DFT results

Ta2Br (tantalum bromide) (C2/m, No. 12) by r2SCAN => formation enthalpy 0.1 eV atom⁻¹
pretulite (ScPO4), uniaxially strained by +1.5% along [110], zero transverse strain by PBEsol => mean nearest-neighbor separation 1.652 Å, shortest bond length from O to its first coordination sphere 1.548 Å, maximum distance from O to its first-shell neighbors 1.548 Å
Ba2LaCu3O7 (barium lanthanum copper oxide) (Pmmm, No. 47) by PBE => volume 14 Å3/atom
SiO2 (C2) by PBE (remark: doubtful) => orientationally averaged effective hole mass (harmonic average) 4.715 m₀